compound	symmetry	system	experimental value	method	computed electronic band gap [eV]
MnIrCu2	#139	-	-	DFT-HSE06	0.00
Mg3MoP4	#31	-	-	B1WC	1.43
AgSO4	#2	(010) biaxial strain, ε_∥ = +3%, ε_⊥ = 0	-	AM05	0.00
CdAgRhH6	#216	-	-	sX-LDA	2.86
Rh3PtGa2	#164	-	-	MN15-L	0.00
rutile SnO2	#136	-	band gap = 3.6 eV (bulk)	DFT-HSE06	2.93
Ag2O3	#43	uniaxial [001] strain of -1.5%	-	DD-RSH-CAM+SOC	2.18
AgCuGa2Se4	#82	pressurized to 6 GPa	-	HISS	2.18